Simulation summary

With r2SCAN+D3(BJ), we obtain for BaHOCl [P63mc] (on the lattice of BaHOBr) a lowest zone-centre optic mode frequency (negative when imaginary) of 26.50 cm⁻¹, an ε∞ (isotropic average) of 2.568, a n∞ (orientational average) of 1.603 and a birefringence (ne − no) of -0.027.
With HSE06+D3(BJ), we obtain for NiSe2 (nickel diselenide) [P-3m1] (biaxial ε∥ = +2.4%, (0001) plane) a lowest zone-centre optic mode frequency (negative when imaginary) of 122.8 cm⁻¹.
Calculations on CaZnOS [P63mc] with HSE yield a lowest zone-centre optic mode frequency (negative when imaginary) of 68.15 cm⁻¹.
With r2SCAN+D3(BJ)-ATM, we obtain for ZnCa2O2Br2 [C2/m] a lowest zone-centre optic mode frequency (negative when imaginary) of 65.74 cm⁻¹, an ε∞ (isotropic average) of 3.713 and a n∞ (orientational average) of 1.927.